At the TPSS level, GaAlCO (P3m1) (remark: doubtful) shows a density of states within about 0.4 eV of the Fermi energy of 0.099 states/eV per atom.

At the PBE level, ZrTiN2 (P4/mmm) (periodic 3/3 multilayer) shows a density of states within about 0.4 eV of the Fermi energy of 0.405 states/eV per atom.

At the LDA level, Nb2CN (P4/nmm) shows a density of states within about 0.4 eV of the Fermi energy of 0.415 states/eV per atom.

According to PBE+D3(BJ), InAlNAs (Pmm2) has a density of states within about 0.4 eV of the Fermi energy of 0.261 states/eV per atom.

At the PBEsol level, Sr2ScReO6 (Fm-3m) shows a density of states within about 0.4 eV of the Fermi energy of 0.391 states/eV per atom.

At the LDA level, TiWSe4 (P-6m2) shows a density of states within about 0.4 eV of the Fermi energy of 0.337 states/eV per atom.

At the LDA level, WSiGe (Cmme) (periodic 2/2 multilayer) shows a density of states within about 0.4 eV of the Fermi energy of 0.190 states/eV per atom, a G_VRH of 178.3 GPa, a Hill Young's modulus EH of 420.5 GPa, a Poisson's ratio νH in the Hill approximation of 0.179, a polycrystalline longitudinal elastic wave velocity vl of 6.341 km s⁻¹ and a S-wave velocity of the polycrystalline material of 3.964 km s⁻¹.

According to WC, AgAuNi2Pd2Sn2 (P3m1) (1 + 1 superlattice) has a density of states within about 0.4 eV of the Fermi energy of 0.491 states/eV per atom.

According to r2SCAN, InBNSb (R3m) has a density of states within about 0.4 eV of the Fermi energy of 0.108 states/eV per atom.

According to r2SCAN, PdPtNi2Ge4 (Pm) (2 + 2 superlattice) has a density of states within about 0.4 eV of the Fermi energy of 0.289 states/eV per atom.

According to LDA, ZrTiMo2N4 (Pmm2) (periodic 2/2 multilayer) has a density of states within about 0.4 eV of the Fermi energy of 0.524 states/eV per atom.

According to r2SCAN, InGaSb2 (C222) has a density of states within about 0.4 eV of the Fermi energy of 0.376 states/eV per atom.

At the LDA+SOC level, WMoP2As2 (Cm) shows a density of states within about 0.4 eV of the Fermi energy of 0.247 states/eV per atom.

At the PBE level, ZrMoN2 (P-6m2) shows a density of states within about 0.4 eV of the Fermi energy of 0.434 states/eV per atom.

At the r2SCAN level, Hf2ZrSnH8 (R-3m) (1 + 1 superlattice) shows a density of states within about 0.4 eV of the Fermi energy of 0.246 states/eV per atom.

At the PBE level, VMoN2 (P-3m1) shows a density of states within about 0.4 eV of the Fermi energy of 0.477 states/eV per atom.